First-principles data

TiVO4 [I-4m2] (started as I-4m2) was studied in HSE06 hybrid DFT, where its largest spin moment on one atom equals 0.893 μB.